{"formula": "rhombohedral intermetallic Ba2AgCu", "sg": "R3m", "case": "V(Ba) (q = 0) defect (site 1 of 2), 28-atom cell", "xc": "r2SCAN+SOC", "electronic DOS in a window of about ±0.4 eV centered on the Fermi energy [states/eV per atom]": 0.738}
{"formula": "tetragonal La2NiAu3Ge4 (lanthanum nickel gold germanide)", "sg": "P-4m2", "xc": "r2SCAN+SOC", "electronic DOS in a window of about ±0.4 eV centered on the Fermi energy [states/eV per atom]": 0.456}
{"formula": "hexagonal intermetallic Au2Bi3", "sg": "P6_3/mmc", "xc": "WC", "electronic DOS in a window of about ±0.4 eV centered on the Fermi energy [states/eV per atom]": 0.388}
{"formula": "tetragonal RuNbO4 (ruthenium niobium oxide)", "sg": "P-42_1m", "xc": "r2SCAN+D3(BJ)", "electronic DOS in a window of about ±0.4 eV centered on the Fermi energy [states/eV per atom]": 0.350}
{"formula": "tetragonal intermetallic Mg4YAu5", "sg": "P4/mmm", "case": "Cd(Mg) defect (next to 8 Au and 6 Mg), 1 in 16", "xc": "DFT (r2SCAN)", "electronic DOS in a window of about ±0.4 eV centered on the Fermi energy [states/eV per atom]": 0.347}
{"formula": "tetragonal Cs2NbBr2I4", "sg": "I4/mmm", "case": "Bi(Nb) defect, 1 in 4", "xc": "DFT (PBEsol)", "electronic DOS in a window of about ±0.4 eV centered on the Fermi energy [states/eV per atom]": 0.595}
{"formula": "tetragonal HfNi2Si2 (hafnium nickel silicide)", "sg": "I4/mmm", "xc": "DFT (r2SCAN)", "electronic DOS in a window of about ±0.4 eV centered on the Fermi energy [states/eV per atom]": 0.526}
{"formula": "Sc3CAs", "sg": "Cmcm", "xc": "r2SCAN+SOC", "electronic DOS in a window of about ±0.4 eV centered on the Fermi energy [states/eV per atom]": 0.664}
{"formula": "orthorhombic intermetallic Sr5In3", "sg": "Fmmm", "case": "Ba(Sr) defect (8-fold site), 1 in 20", "xc": "DFT (PBEsol)", "electronic DOS in a window of about ±0.4 eV centered on the Fermi energy [states/eV per atom]": 1.111}
{"formula": "tetragonal YRh3P (yttrium rhodium phosphide)", "sg": "I4mm", "xc": "DFT (r2SCAN)", "electronic DOS in a window of about ±0.4 eV centered on the Fermi energy [states/eV per atom]": 0.575}
{"formula": "Ti3AlC", "sg": "Pm-3m", "case": "Sc substituting for Ti, 1 in 24", "xc": "OFR2", "electronic DOS in a window of about ±0.4 eV centered on the Fermi energy [states/eV per atom]": 0.659}
{"formula": "InSe", "sg": "Pmmn", "xc": "DFT (r2SCAN)", "electronic DOS in a window of about ±0.4 eV centered on the Fermi energy [states/eV per atom]": 0.142}
{"formula": "rhombohedral TaSi6C7", "sg": "R3m", "case": "Ge(C) defect (site 7 of 7), 3.57% Ge", "xc": "hybrid DFT (HSE06)", "electronic DOS in a window of about ±0.4 eV centered on the Fermi energy [states/eV per atom]": 0.122}
{"formula": "orthorhombic intermetallic Nb3Ir5", "sg": "Amm2", "xc": "MS1", "electronic DOS in a window of about ±0.4 eV centered on the Fermi energy [states/eV per atom]": 0.622}
{"formula": "MgZn2Al2", "sg": "I4/mmm", "case": "Ni substituting for Zn, 1 in 10", "xc": "DFT-LDA", "electronic DOS in a window of about ±0.4 eV centered on the Fermi energy [states/eV per atom]": 0.357}
{"formula": "monoclinic Bi2In2Sb2Te9", "sg": "Cm", "xc": "rVV10", "electronic DOS in a window of about ±0.4 eV centered on the Fermi energy [states/eV per atom]": 0.308}
{"formula": "trigonal La3SeS2", "sg": "P-3m1", "case": "La(i) (q = 0) defect, 24-atom cell", "xc": "AM05", "electronic DOS in a window of about ±0.4 eV centered on the Fermi energy [states/eV per atom]": 0.538}
{"formula": "rhombohedral Cu2Cr3SbSe8", "sg": "R-3m", "case": "V(Se) (q = 0) defect (next to 2 Cr, 1 Cu and 1 Sb), 28-atom cell", "xc": "DFT (PBEsol)", "electronic DOS in a window of about ±0.4 eV centered on the Fermi energy [states/eV per atom]": 0.333, "spin polarisation in the vicinity of the Fermi level [%]": 55.61, "total magnetic moment per cell [Bohr magnetons]": 16.2, "largest atomic spin magnetic moment [Bohr magnetons]": 2.808}
{"formula": "cubic Sr2ZrAlO6 (strontium zirconium aluminum oxide)", "sg": "Fm-3m", "case": "V(Zr) (q = 0) defect, 40-atom cell", "xc": "hybrid DFT (HSE06)", "electronic DOS in a window of about ±0.4 eV centered on the Fermi energy [states/eV per atom]": 0.573}
{"formula": "trigonal SrPt2O6 (strontium platinum oxide)", "sg": "P-31m", "xc": "optB88-vdW", "electronic DOS in a window of about ±0.4 eV centered on the Fermi energy [states/eV per atom]": 0.800}
{"formula": "monoclinic intermetallic La3Ni4Ga2", "sg": "C2/m", "xc": "DFT (PBEsol)", "electronic DOS in a window of about ±0.4 eV centered on the Fermi energy [states/eV per atom]": 0.785}
{"formula": "Fe5Co3B4", "sg": "Cm", "case": "Zn substituting for Fe (site 4 of 5), 1 in 15", "xc": "r2SCAN+rVV10", "electronic DOS in a window of about ±0.4 eV centered on the Fermi energy [states/eV per atom]": 0.501, "spin polarisation in the vicinity of the Fermi level [%]": -50.83, "total magnetic moment per cell [Bohr magnetons]": 44.03, "largest atomic spin magnetic moment [Bohr magnetons]": 2.674}
{"formula": "rhombohedral LiIrPb2O6 (lithium iridium lead oxide)", "sg": "R3", "case": "Mg(Li) defect, 1 in 4", "xc": "OFR2", "electronic DOS in a window of about ±0.4 eV centered on the Fermi energy [states/eV per atom]": 0.393}
{"formula": "orthorhombic intermetallic Ba4Au3Al", "sg": "Pmm2", "case": "O(i) (q = 0) defect, 32-atom cell", "xc": "DFT (r2SCAN)", "electronic DOS in a window of about ±0.4 eV centered on the Fermi energy [states/eV per atom]": 0.714}